DFT results

compound & symmetry & method & result \\
\hline
K2PtAs2 & Cmcm & r2SCAN+rVV10 & electrons per atom (filled shells, K 3p) 6.0; band centre from the valence band top (filled shells, K 3p) -15.40 eV; electrons per atom (filled shells, Pt 5d) 9.0; band centre from the valence band top (filled shells, Pt 5d) -3.22 eV; electrons per atom (filled shells, As 4s) 1.7; band centre from the valence band top (filled shells, As 4s) -11.24 eV \\
La$_5$Bi$_3$ & P6$_3$/mcm & r2SCAN+rVV10 & electrons per atom (filled shells, La 5d) 2.2; band centre from the Fermi level (filled shells, La 5d) -1.60 eV; electrons per atom (filled shells, La 4f) 0.1; band centre from the Fermi level (filled shells, La 4f) -1.53 eV; electrons per atom (filled shells, Bi 6s) 1.6; band centre from the Fermi level (filled shells, Bi 6s) -10.90 eV \\
Y$_2$Mg$_3$Zn$_2$ & C2/m & DFT-r2SCAN & electrons per atom (filled shells, Y 4d) 2.6; band centre from the Fermi level (filled shells, Y 4d) -1.43 eV; electrons per atom (filled shells, Zn 3d) 9.9; band centre from the Fermi level (filled shells, Zn 3d) -7.33 eV \\
C$_6$H$_8$CdN$_{10}$O$_2$ & Fdd2 & r2SCAN+rVV10 & electrons per atom (filled shells, Cd 4d) 10; band centre from the valence band top (filled shells, Cd 4d) -6.16 eV; electrons per atom (filled shells, C 2p) 2.4; band centre from the valence band top (filled shells, C 2p) -4.87 eV; electrons per atom (filled shells, O 2p) 4.7; band centre from the valence band top (filled shells, O 2p) -2.93 eV \\
BaAu$_2$In & Pnma & DFT-r2SCAN & electrons per atom (filled shells, Ba 5p) 6.0; band centre from the Fermi level (filled shells, Ba 5p) -14.08 eV; electrons per atom (filled shells, Au 5d) 9.7; band centre from the Fermi level (filled shells, Au 5d) -4.67 eV; electrons per atom (filled shells, In 5s) 1.5; band centre from the Fermi level (filled shells, In 5s) -5.64 eV \\
C$_{12}$H$_{11}$NO$_3$ & Pc & r2SCAN+rVV10 & electrons per atom (filled shells, N 2p) 3.5; band centre from the valence band top (filled shells, N 2p) -6.33 eV \\
In$_5$Sn$_7$ & Pmm2 & DFT-r2SCAN & electrons per atom (filled shells, Sn 5p) 2.3; band centre from the Fermi level (filled shells, Sn 5p) -3.23 eV \\
Ca$_4$ScNb$_3$N$_8$ & R-3m & DFT-r2SCAN & electrons per atom (filled shells, Sc 3d) 1.4; band centre from the Fermi level (filled shells, Sc 3d) -3.88 eV; electrons per atom (filled shells, Nb 4d) 3.1; band centre from the Fermi level (filled shells, Nb 4d) -4.58 eV; electrons per atom (filled shells, N 2p) 4.4; band centre from the Fermi level (filled shells, N 2p) -3.97 eV \\
Mg$_6$GaSn$_5$ & P2/m & DFT-r2SCAN & electrons per atom (filled shells, Sn 5p) 3.3; band centre from the Fermi level (filled shells, Sn 5p) -3.08 eV \\
Sc$_3$Sb$_2$S & P-3m1 & DFT-r2SCAN & electrons per atom (filled shells, Sc 3d) 1.9; band centre from the Fermi level (filled shells, Sc 3d) -2.77 eV; electrons per atom (filled shells, Sb 5s) 1.6; band centre from the Fermi level (filled shells, Sb 5s) -9.73 eV; electrons per atom (filled shells, Sb 5p) 4.0; band centre from the Fermi level (filled shells, Sb 5p) -2.82 eV \\
iron aluminate & Imma & r2SCAN+U & electrons per atom (filled shells, Fe 3d) 6.2; band centre from the valence band top (filled shells, Fe 3d) -3.21 eV; electrons per atom (filled shells, Al 3p) 0.7; band centre from the valence band top (filled shells, Al 3p) -6.15 eV; electrons per atom (filled shells, O 2p) 5.2; band centre from the valence band top (filled shells, O 2p) -4.96 eV \\
Sr2Ca3Pt2 & C2/m & DFT-r2SCAN & electrons per atom (filled shells, Pt 5d) 9.6; band centre from the Fermi level (filled shells, Pt 5d) -2.98 eV \\
AuTeBr$_7$ & P-1 & r2SCAN+rVV10 & electrons per atom (filled shells, Au 5d) 9.2; band centre from the valence band top (filled shells, Au 5d) -3.90 eV; electrons per atom (filled shells, Te 5s) 1.9; band centre from the valence band top (filled shells, Te 5s) -11.20 eV; electrons per atom (filled shells, Te 5p) 2.9; electrons per atom (filled shells, Br 4p) 5.3 \\
La2Pt4Sn3Bi & P-4m2 & DFT-r2SCAN & electrons per atom (filled shells, Bi 6p) 3.2; band centre from the Fermi level (filled shells, Bi 6p) -3.97 eV \\
Au$_3$TiTe$_4$ & P-43m & r2SCAN+rVV10 & electrons per atom (filled shells, Te 5p) 4.4; band centre from the Fermi level (filled shells, Te 5p) -2.92 eV \\
La$_3$Pt$_2$Ga$_3$ & Cmcm & DFT-r2SCAN & electrons per atom (filled shells, La 5d) 2.0; band centre from the Fermi level (filled shells, La 5d) -2.30 eV; electrons per atom (filled shells, La 4f) 0.2; band centre from the Fermi level (filled shells, La 4f) -1.74 eV; electrons per atom (filled shells, Pt 5d) 8.9; band centre from the Fermi level (filled shells, Pt 5d) -3.44 eV \\